WSiC2 (P3m1, No. 156), P on the C site (next to 4 Si), 1 in 16 by r2SCAN meta-GGA => density of states within about 0.4 eV of the Fermi level 0.291 states/eV per atom
ZrSi5N8 (I-4, No. 82), neutral N-site vacancy (next to 2 Si), 28-atom cell by DFT-LDA => largest shift of a host atom 0.335 Å